[r²SCAN] tetragonal PtCu₂ (space group I4₁/amd, no. 141), (101)-oriented surface, d_slab = 10.9 Å: average DOS within approximately ±0.2 eV of the Fermi level = 0.509 states/eV per atom
[PBEsol+SOC] cubic CrMnIrSi (space group F4̄3m, no. 216), (110)-oriented surface, d_slab = 4.1 Å: average DOS within approximately ±0.2 eV of the Fermi level = 1.032 states/eV per atom, highest spin magnetic moment among all atomic sites = 3.760 μB, largest orbital moment magnitude on any atom = 0.032 μB
[LDA] tetragonal Pt₃Ga (space group I4/mcm, no. 140), (101)-oriented surface, d_slab = 11.2 Å: average DOS within approximately ±0.2 eV of the Fermi level = 0.660 states/eV per atom
[r²SCAN] tetragonal AuAl (space group P4/nmm, no. 129), (001)-oriented surface, d_slab = 15.8 Å: average DOS within approximately ±0.2 eV of the Fermi level = 0.227 states/eV per atom
[PBEsol] orthorhombic CaNiSi₂ (space group Cmcm, no. 63), (001)-oriented surface, d_slab = 7.8 Å: average DOS within approximately ±0.2 eV of the Fermi level = 0.514 states/eV per atom
[GAM] Cu5Zn2Al, (100) film, about 7 Å thick ({110} on the underlying tetragonal axes), with Ga for the outermost Al (remark: doubtful): average DOS within approximately ±0.2 eV of the Fermi level = 0.369 states/eV per atom
[r²SCAN] trigonal V₂Ru (space group P3̄m1, no. 164), (112̄0)-oriented surface, d_slab = 10.3 Å: average DOS within approximately ±0.2 eV of the Fermi level = 1.014 states/eV per atom
[r2SCAN+SOC] tetragonal MoIr₃Al₂ (space group P4/mmm, no. 123), (101)-oriented surface, d_slab = 13.8 Å: average DOS within approximately ±0.2 eV of the Fermi level = 0.355 states/eV per atom
[MVS] monoclinic Hf₂Nb₃C₂N₃ (space group C2/m, no. 12), (100)-oriented surface, d_slab = 13.8 Å: average DOS within approximately ±0.2 eV of the Fermi level = 0.421 states/eV per atom
[SOGGA] hexagonal HfNi₆Si₆ (space group P6/mmm, no. 191), (101̄1)-oriented surface, d_slab = 11.1 Å: average DOS within approximately ±0.2 eV of the Fermi level = 0.591 states/eV per atom
[r²SCAN] tetragonal MgHf₂Ir₃ (space group P4/mmm, no. 123), (101)-oriented surface, d_slab = 9.0 Å: average DOS within approximately ±0.2 eV of the Fermi level = 0.434 states/eV per atom
[optB88-vdW] rhombohedral YHfN₂ (space group R3̄m, no. 166), (112̄0)-oriented surface, d_slab = 8.2 Å: average DOS within approximately ±0.2 eV of the Fermi level = 0.459 states/eV per atom
[HSE06] BaCu2Si (space group P63/mmc), (11-20) surface, 10.3 Å film (remark: doubtful): average DOS within approximately ±0.2 eV of the Fermi level = 0.194 states/eV per atom
[r2SCAN+SOC] monoclinic YZr₅N₆ (space group C2/m, no. 12), (010)-oriented surface, d_slab = 4.9 Å: average DOS within approximately ±0.2 eV of the Fermi level = 0.581 states/eV per atom
[r²SCAN] trigonal LiYbCu₂P₂ (space group P3̄m1, no. 164), (101̄0)-oriented surface, d_slab = 13.6 Å (remark: doubtful): average DOS within approximately ±0.2 eV of the Fermi level = 1.074 states/eV per atom
[r²SCAN] hexagonal Ca₂Ag (space group P6̄2m, no. 189) (remark: doubtful): average DOS within approximately ±0.2 eV of the Fermi level = 0.627 states/eV per atom
[r2SCAN+rVV10+SOC] orthorhombic Y₄CN (space group Imma, no. 74), (110)-oriented surface, d_slab = 10.0 Å: average DOS within approximately ±0.2 eV of the Fermi level = 0.740 states/eV per atom
[BLYP] K2RuBr6 (space group C2/m), (110) surface, 11.7 Å film: average DOS within approximately ±0.2 eV of the Fermi level = 0.707 states/eV per atom, near-E_F spin polarization = -100 %, highest spin magnetic moment among all atomic sites = 1.289 μB
[PBEsol] TiNb2N3 (space group P-6m2), (11-20) surface, 5.8 Å film: average DOS within approximately ±0.2 eV of the Fermi level = 0.597 states/eV per atom
[MGGAC] Fe (space group P6/mmm), (11-20) surface, 3.8 Å film: average DOS within approximately ±0.2 eV of the Fermi level = 1.013 states/eV per atom, near-E_F spin polarization = -72.48 %, highest spin magnetic moment among all atomic sites = 3.002 μB
[BLYP] cubic RhZn (space group Pm3̄m, no. 221), (110)-oriented surface, d_slab = 14.7 Å (remark: doubtful: the k-mesh, or the interpolation on it, may be too coarse): average DOS within approximately ±0.2 eV of the Fermi level = 0.742 states/eV per atom
[LDA] hexagonal MgSc₄C₂S (space group P6̄m2, no. 187): average DOS within approximately ±0.2 eV of the Fermi level = 0.548 states/eV per atom
[r²SCAN] tetragonal Y₂NiN₂ (space group I4/mmm, no. 139), (001)-oriented surface, d_slab = 11.9 Å: average DOS within approximately ±0.2 eV of the Fermi level = 0.283 states/eV per atom
[PBEsol] orthorhombic Ti₆O (space group Cmmm, no. 65): average DOS within approximately ±0.2 eV of the Fermi level = 0.756 states/eV per atom
[rMS-RPBEl] monoclinic WSnS₄ (space group Cm, no. 8), nanosheet, 3 ML: average DOS within approximately ±0.2 eV of the Fermi level = 0.285 states/eV per atom
[PBEsol] BaInP, (100) thin film, ~8 Å thick, indexed on the ordered crystal's axes (remark: doubtful): average DOS within approximately ±0.2 eV of the Fermi level = 0.349 states/eV per atom
[HSEsol] Ag7Al (space group I4/mmm), (100) surface, 10.1 Å film (remark: doubtful): average DOS within approximately ±0.2 eV of the Fermi level = 0.301 states/eV per atom
[HSE06] tetragonal TiGa₂ (space group I4₁/amd, no. 141), (001)-oriented surface, d_slab = 6.0 Å (remark: doubtful): average DOS within approximately ±0.2 eV of the Fermi level = 0.376 states/eV per atom
[AM05] MnCu2In (space group Fm-3m), (110) surface, 8.6 Å film: average DOS within approximately ±0.2 eV of the Fermi level = 0.479 states/eV per atom, highest spin magnetic moment among all atomic sites = 4.014 μB
[HSE06] IrPt₂, (101̄0) thin film, ~12 Å slab cut parallel to the {211} planes of the cubic parent structure: average DOS within approximately ±0.2 eV of the Fermi level = 0.931 states/eV per atom
[PBEsol] Hf₄Se, (100) thin film, ca. 8 Å thick, outermost hafnium exchanged for tin: average DOS within approximately ±0.2 eV of the Fermi level = 0.999 states/eV per atom
[r²SCAN] tetragonal LaCoSb₂ (space group P4/nmm, no. 129), (101)-oriented surface, d_slab = 4.0 Å: average DOS within approximately ±0.2 eV of the Fermi level = 0.547 states/eV per atom, near-E_F spin polarization = -33.14 %, highest spin magnetic moment among all atomic sites = 1.320 μB